Simulation summary

HfZrO4 in Pc, Sc on Hf's site, polar orthorhombic phase, Hf and Zr in alternate (001) planes, charge 0, spin 1/2, about C1 symmetry, nucleus: O with 1 Hf at 2.02 Å, 1 Zr at 2.12 Å and 1 Sc at 2.16 Å, 2.69 Å from the atom with the most spin / HSE06 (remark: a lower, rearranged state exists) / a_iso(¹⁷O) -6.23 MHz / ¹⁷O dipolar hyperfine coupling T (A∥ = a_iso + 2T) -7.17 MHz / Voronoi spin population of the atom 0.040 electrons / s-orbital spin population in the atom's PAW sphere 0.001 electrons / p-orbital spin population in the atom's PAW sphere 0.036 electrons